First-principles data

With transition-state theory on r²SCAN+rVV10, we obtain for the reaction HfI4 → HfI3* + I* at a full inhibitor layer of butylphosphonic acid (bound by BuPO3H2 → PC4H10O3* + ½ H2; 5.4 per nm²) on bare W(110) (1.48 nm² cell, gas at 10 Pa) (remark: not checked against measurements; from a constrained structure, not a true saddle; the final products' energy is unknown; with estimated vibrations) a lg(r_net / s⁻¹) per site, competing pathways excluded, T = 150 °C of -91.1, a lg(r_net / s⁻¹) per site, competing pathways excluded, T = 250 °C of -74.1 and a lg(r_net / s⁻¹) per site, competing pathways excluded, T = 350 °C of -62.5.
With transition-state theory on r²SCAN+rVV10, we obtain for the reaction H2 → H* + H* on bare Mo(110) (1.12 nm² cell, gas at 10 Pa) (remark: this method missed its lab check on barriers; assumes that the H is carried off) a lg(r_net / s⁻¹) per site, competing pathways excluded, T = 150 °C of 5.3, a lg(r_net / s⁻¹) per site, competing pathways excluded, T = 250 °C of 5.2, a lg(r_net / s⁻¹) per site, competing pathways excluded, T = 350 °C of 5.2 and a lg(r_net / s⁻¹) per site, competing pathways excluded, T = 450 °C of 5.1.
Calculations on the reaction HfCp(NMe2)3 → C11H22HfN3* + H* (by C-H scission; HfCp(NMe2)3 = (cyclopentadienyl)tris(dimethylamido)hafnium) at a full inhibitor layer of 1-hexyne (bound by BuCCH → C6H9* + ½ H2; 6.1 per nm²) on bare Cu(111) (1.48 nm² cell, gas at 10 Pa) with transition-state theory on rev-vdW-DF2//r²SCAN+rVV10 (remark: not checked against measurements; a surface atom is drawn up, over an unknown barrier; from a constrained structure, not a true saddle; the final products' energy is unknown; with estimated vibrations) yield a lg(r_net / s⁻¹) per site, competing pathways excluded, T = 150 °C of -54.3, a lg(r_net / s⁻¹) per site, competing pathways excluded, T = 250 °C of -44.4 and a lg(r_net / s⁻¹) per site, competing pathways excluded, T = 350 °C of -37.7.
With transition-state theory on rev-vdW-DF2//r²SCAN+rVV10, we obtain for the reaction [C4H12NSi]* + Ru(tmm)(CO)3 → [C4H12NSi]Ru(tmm)(CO)2* + CO (Ru(tmm)(CO)3 = tricarbonyl(trimethylenemethane)ruthenium) at a full inhibitor layer of bis(dimethylamino)dimethylsilane (bound by SiMe2(NMe2)2 + H* → SiC4H12N* + C2H7N; 0.7 per nm²) on methyl-functionalized amorphous SiO2 (model of SiOCH) with 2.8 Si-CH3/nm² and 1.4 OH/nm² (1.45 nm² slab cell, gas phase at 10 Pa) (remark: not checked against measurements; an unconfirmed saddle; one patch of a glass that a learned potential made; the slab may have a lower form; with estimated vibrations) a lg(r_net / s⁻¹) per site, competing pathways excluded, T = 150 °C of -18.3, a lg(r_net / s⁻¹) per site, competing pathways excluded, T = 250 °C of -14.9 and a lg(r_net / s⁻¹) per site, competing pathways excluded, T = 350 °C of -12.6.